First-principles data

clean anatase TiO₂(101) surface, C atom (bonded to 3 H and S) of intact adsorbed MeSH, adsorbed at a surface density of 0.86 × 10¹⁴ per cm² | r²SCAN on r²SCAN+rVV10 geometries | ground-state Bader charge of C -0.13 e | Bader charge on core-ionised C, counting the hole's positive charge -1.14 e | Bader electron gain ΔN of the adsorbate in response to core ionization (overestimates the transferred charge) 0.13
bare, distorted (100) surface of cubic TaN, C atom (bonded to 3 H and C; one of 6 alike) of intact adsorbed W(NtBu)2(NMe2)2, adsorbed at a surface density of 0.65 × 10¹⁴ per cm² | r²SCAN on r²SCAN+rVV10 geometries (remark: the thin slab distorts; the surface is metastable, as it has a lower form; at best metastable, as a reacted form is lower; a bond of the surface opens) | ground-state Bader charge of C 0.05 e | full span of initial-state C 1s XPS shifts within the set of like atoms (highest − lowest) 0.54 eV
hydroxylated α-Al₂O₃ (0001) facet with bridge-bonded OH at a surface concentration of 15.3/nm², C atom (in a molecule with no bond to the surface; bonded to 3 H and C; one of 6 alike) of intact adsorbed Ir(acac)3, adsorbed at a surface density of 0.73 × 10¹⁴ per cm² | r²SCAN on r²SCAN+rVV10 geometries | ground-state Bader charge of C -0.06 e | Bader charge on core-ionised C, counting the hole's positive charge -1.16 e | Bader electron gain ΔN of the adsorbate in response to core ionization (overestimates the transferred charge) 0.06 | full span of initial-state C 1s XPS shifts within the set of like atoms (highest − lowest) 0.27 eV
dehydrated a-SiO₂ (strained, exposed Si sites, 1.4 free OH nm⁻²), C atom (bonded to H, 2 C and Ru; one of 9 alike) of intact adsorbed (benzene)(1,3-cyclohexadiene)ruthenium, adsorbed at a surface density of 0.69 × 10¹⁴ per cm² | r²SCAN on r²SCAN+rVV10 geometries (remark: one small patch, and a learned potential made the glass; the surface is metastable, as it has a lower form) | ground-state Bader charge of C -0.09 e | Bader charge on core-ionised C, counting the hole's positive charge -1.23 e | Bader electron gain ΔN of the adsorbate in response to core ionization (overestimates the transferred charge) 0.10 | full span of initial-state C 1s XPS shifts within the set of like atoms (highest − lowest) 1.08 eV
AlN(0001) with 0.75 ML NH₂ and 0.25 ML NH₃ together capping every top Al atom, C atom (bonded to 3 H and C; one of 3 alike) of intact adsorbed AlEt3, adsorbed at a surface density of 1.00 × 10¹⁴ per cm² | r²SCAN on r²SCAN+rVV10 geometries (remark: the slab has an unscreened polarization field) | ground-state Bader charge of C 0.04 e | Bader charge on core-ionised C, counting the hole's positive charge -1.07 e | Bader electron gain ΔN of the adsorbate in response to core ionization (overestimates the transferred charge) 0.08 | full span of initial-state C 1s XPS shifts within the set of like atoms (highest − lowest) 0.15 eV
non-crystalline Si₃N₄ with 4.3 F and 4.3 NH terminations per nm², C atom (in C2H3O2; bonded to 2 O and C) of reacted acetic acid (split into C2H3O2 (on Si) and H (on N)), adsorbed at a surface density of 0.86 × 10¹⁴ per cm² | r²SCAN on r²SCAN+rVV10 geometries (remark: one small patch, and a learned potential made the glass; the surface is metastable, as it has a lower form; other products may be lower; less sure, as electrons probably drifted into a level that the hole pulls down) | Bader charge on core-ionised C, counting the hole's positive charge 0.45 e | Bader electron gain ΔN of the adsorbate in response to core ionization (overestimates the transferred charge) 0.24
bare TiN(100), C atom (in C5H5; bonded to H and 2 C, and to Ti of the surface; one of 2 alike) of reacted NiCp2 (split into C5H5Ni (on N) and C5H5 (on Ti)), coverage 0.86 per nm² | r²SCAN on r²SCAN+rVV10 geometries (remark: other products may be lower) | ground-state Bader charge of C -0.22 e | Bader charge on core-ionised C, counting the hole's positive charge -1.29 e | Bader electron gain ΔN of the adsorbate in response to core ionization (overestimates the transferred charge) 0.52
sinoite (Si₂N₂O), substitutional C on the N site paired with substitutional B on the Si site, charge 0, atom: C with 1 B at 1.62 Å and 2 Si at 1.87 Å, part of the defect | r2SCAN | ground-state Bader charge of C -1.67 e